Simulation summary

## As4Te3S3 (space group Cm, monoclinic)
vdW-DF-C09 results
remark: doubtful: it includes the strain energy of another functional's geometry
energy of mixing ΔE_mix (reference states: As2Te3 and As2S3, both in space group C2/m): 16.88 meV/atom